Compound; Space group; Theory; Result
Cs3Mn2SnBr9; P-3m1; r2SCAN+SOC; "Mn orbital moment for magnetization along the c axis 0.014 Bohr magnetons; m_orb(Mn) for M ∥ a 0.014 Bohr magnetons"
VAgAu2; P4/mmm; r2SCAN+SOC; "V orbital moment for magnetization along the c axis 0.019 Bohr magnetons; m_orb(V) for M ∥ a 0.021 Bohr magnetons"
Fe5GaP; P4/mmm; r2SCAN+SOC; "Ga orbital moment for magnetization along the c axis -0.002 Bohr magnetons; m_orb(Ga) for M ∥ a -0.001 Bohr magnetons"
Mn2AuC; R-3m; r2SCAN+SOC; "Mn orbital moment for magnetization along the c axis 0.015 Bohr magnetons; C orbital moment for magnetization along the c axis -0.001 Bohr magnetons; m_orb(Mn) for M ∥ a -0.012 Bohr magnetons; m_orb(C) for M ∥ a -0.002 Bohr magnetons"
NiAs-type MnSb; P63/mmc; r2SCAN+SOC; "Mn orbital moment for magnetization along the c axis 0.027 Bohr magnetons; Sb orbital moment for magnetization along the c axis 0.019 Bohr magnetons; m_orb(Mn) for M ∥ a 0.039 Bohr magnetons; m_orb(Sb) for M ∥ a 0.018 Bohr magnetons"
TiFeRhPt; I-4m2; r2SCAN+SOC; "Fe orbital moment for magnetization along the c axis 0.060 Bohr magnetons; Rh orbital moment for magnetization along the c axis 0.013 Bohr magnetons; m_orb(Ti) for M ∥ a -0.014 Bohr magnetons; m_orb(Fe) for M ∥ a 0.057 Bohr magnetons"
CrMn2ZnN; P4/mmm; r2SCAN+SOC; "Cr orbital moment for magnetization along the c axis -0.017 Bohr magnetons; Mn orbital moment for magnetization along the c axis 0.008 Bohr magnetons; m_orb(Cr) for M ∥ a -0.015 Bohr magnetons; m_orb(Mn) for M ∥ a 0.009 Bohr magnetons"
V2MnCoIr2Al2; P-4m2; r2SCAN+SOC; "V orbital moment for magnetization along the c axis -0.002 Bohr magnetons; Mn orbital moment for magnetization along the c axis 0.031 Bohr magnetons; Co orbital moment for magnetization along the c axis 0.024 Bohr magnetons; m_orb(V) for M ∥ a 0.009 Bohr magnetons; m_orb(Mn) for M ∥ a 0.015 Bohr magnetons; m_orb(Co) for M ∥ a 0.028 Bohr magnetons"
Ni3In; P63/mmc; r2SCAN+SOC; μ_orb of Ni (spins ∥ b) 0.030 Bohr magnetons
BaTcF6; R-3; r2SCAN+SOC; "Tc orbital moment for magnetization along the c axis -0.047 Bohr magnetons; F orbital moment for magnetization along the c axis 0.003 Bohr magnetons; m_orb(Tc) for M ∥ a -0.054 Bohr magnetons; m_orb(F) for M ∥ a 0.003 Bohr magnetons"
SrFe2Ga3; Cmcm; r2SCAN+SOC; "Fe orbital moment for magnetization along the c axis 0.066 Bohr magnetons; m_orb(Fe) for M ∥ a 0.057 Bohr magnetons"
C6H8MnN2O4S; Cmcm; r2SCAN+SOC; "m_orb(Mn) for M ∥ [1 0.56 0] 0.002 Bohr magnetons; Mn orbital moment for magnetization along the c axis 0.002 Bohr magnetons"
MgMnB4; P6/mmm; r2SCAN+SOC; "Mn orbital moment for magnetization along the c axis 0.004 Bohr magnetons; m_orb(Mn) for M ∥ a -0.001 Bohr magnetons"
TiTa2Mn3; P4/mmm; r2SCAN+SOC; m_orb(Ti) for M ∥ a -0.012 Bohr magnetons
Ti5FeSb2; I4/mcm; r2SCAN+SOC; "Fe orbital moment for magnetization along the c axis 0.037 Bohr magnetons; m_orb(Fe) for M ∥ a 0.038 Bohr magnetons"
YMn2Si2C; P4/mmm; r2SCAN+SOC; "orbital moment μL of Mn with magnetisation parallel to [110] 0.015 Bohr magnetons; Mn orbital moment for magnetization along the c axis 0.007 Bohr magnetons"
CoNi2Rh; I4/mmm; r2SCAN+SOC; "Rh orbital moment for magnetization along the c axis 0.072 Bohr magnetons; m_orb(Rh) for M ∥ a 0.069 Bohr magnetons"
LaFe4B; P6/mmm; r2SCAN+SOC; "B orbital moment for magnetization along the c axis -0.002 Bohr magnetons; m_orb(B) for M ∥ a -0.002 Bohr magnetons"
Ta5VSn2; P-4m2; r2SCAN+SOC; "V orbital moment for magnetization along the c axis -0.107 Bohr magnetons; m_orb(V) for M ∥ a -0.140 Bohr magnetons"
AgMnO2; C2/m; r2SCAN+SOC; "m_orb(Mn) for M ∥ [1 −0.11 0.52] -0.019 Bohr magnetons; m_orb(Mn) for M ∥ [−0.35 1 0.77] -0.002 Bohr magnetons"
Co8Pd; I4/mmm; r2SCAN+SOC; "Pd orbital moment for magnetization along the c axis 0.027 Bohr magnetons; m_orb(Pd) for M ∥ a 0.028 Bohr magnetons"
MnIrZn2; P4/mmm; r2SCAN+SOC; "μ_orb of Mn (spins ∥ b) 0.036 Bohr magnetons; Mn orbital moment for magnetization along the c axis 0.052 Bohr magnetons"
Ti3FeRh2Al3; P-62m; r2SCAN+SOC; "orbital moment μL of Fe with magnetisation parallel to [210] 0.014 Bohr magnetons; Fe orbital moment for magnetization along the c axis 0.004 Bohr magnetons"
Sr2CoIr2; Immm; r2SCAN+SOC; m_orb(Co) for M ∥ [1 0.06 0] 0.069 Bohr magnetons